Computed values

Calculations on PbZr3O4H6 (space group Fm-3m) (at 12 GPa) with HSE06@PBE yield a computed minimum direct band gap of 2.788 eV.
Calculations on NaBiV2O7 (sodium bismuth vanadium oxide) (space group C2) with PET-OMAD-S (machine-learned potential) yield an atomic volume of 15.0 Å^3/atom.
Calculations on InAl3AsBi3 (space group Cm) with PET-OMat-S (machine-learned potential) yield a Voigt–Reuss–Hill shear modulus of 21.43 GPa, a polycrystalline Young's modulus (Hill) of 54.98 GPa, a VRH Poisson's ratio of 0.282, a longitudinal sound velocity vl (polycrystalline) of 3.496 km s⁻¹, a polycrystalline transverse sound velocity of 1.925 km s⁻¹ and a θD from the mean sound velocity of 200.8 K.
Calculations on Cu (copper) (space group Im-3m) with LDA yield a density of states N(E) averaged over approximately EF ± 0.2 eV of 0.306 states/eV per atom and an average band velocity magnitude at EF of 10.88 10⁵ m/s.
With rev-vdW-DF2, we obtain for MoSeTe (space group P-6m2) (+3.6% biaxial strain in the (0001) plane) (remark: doubtful: the gap is so narrow that the bands may be crossed or inverted) a computed bandgap of 0.09 eV.
With GGA-PBEsol, we obtain for MgSnO2 (magnesium tin oxide) (space group Pmn2_1) an atomic volume of 14.6 Å^3/atom.
With GGA-PBEsol, we obtain for Ru3Co intermetallic (space group P-6m2) (-2% biaxial strain in the (0001) plane) (remark: doubtful) a density of states N(E) averaged over approximately EF ± 0.2 eV of 1.165 states/eV per atom, an average band velocity magnitude at EF of 3.752 10⁵ m/s, a strain energy Es of 18.51 meV atom⁻¹ and a mean in-plane stress (negative in compression) of -14.22 GPa.
With GGA-PBEsol, we obtain for KLaSiS4 (space group P21/m) (-1% uniaxial strain along [100]) an atomic volume of 25.0 Å^3/atom.
With LDA, we obtain for CuCo4AlSe8 (copper cobalt aluminum selenide) (space group F-43m) an atomic volume of 17.4 Å^3/atom.
With MACE-MPA-0 (machine-learned potential), we obtain for PtTe2 (space group P-3m1) (-1.5% biaxial strain in the (10-10) plane, other dimensions held) (remark: without LO-TO splitting) a highest Γ-point phonon frequency of 162 cm-1.
Calculations on Ge2COS (space group Cc) (-0.75% biaxial strain in the (001) plane) with MS2 yield a hole conductivity effective mass (directional harmonic mean) of 1.600 m0.
Calculations on Pt2NiAg2Cu7 intermetallic (space group Pmmm) (-3.6% biaxial strain in the (001) plane) with SevenNet-0 (machine-learned potential) yield an atomic volume of 13.0 Å^3/atom.